Calculated properties

Compound, Symmetry, Case, Theory, Remark, ⁶⁷Zn HFC tensor eigenvalue of least magnitude [MHz], ⁶⁷Zn principal hyperfine coupling constant (intermediate in magnitude) [MHz], ⁶⁷Zn principal hyperfine coupling constant (largest in magnitude) [MHz]
wurtzite zinc(II) oxide, P6_3mc, "K incorporated on the Zn sublattice, charge 0, spin 1/2, about Cs symmetry, nucleus: Zn with 4 O at 1.94 to 2.07 Å, 2.07 Å from the atom with the most spin", HSE06 hybrid DFT, the isotropic part lacks core polarization, -8.90, -13.3, -14.0